Compound	Space group	System	Functional	Computed largest spacing between adjacent energy levels near the Fermi level [eV]	Computed HOMO-LUMO energy gap ΔEHL [eV]	measured
bismuth tantalate	Pnc2	Sb_Bi center, 1/4 substitution	evGW@r2SCAN	4.497	4.497	undoped BiTaO4 (phase not stated): band gap = 2.6 eV